| Formula | Case | Method | Remark | Phonon frequency (below which 50% of the heat is carried) [THz] | Phonon mean free path (below which 50% of the heat is carried) [nm] |
|---|---|---|---|---|---|
| 4H-SiC | Cl_{i} defect, 4H phase at 300 K, 1 × 10^20 cm^-3 of defects with charge +1, in the relaxation time approximation, ignoring scattering by free carriers | HSE06 (partly with r2SCAN force constants) + T-matrix and Boltzmann transport | the same calculation in r2SCAN missed its lab check on dopants that give free carriers; the defect's scattering is probably a little low | 2.6 | 1700 |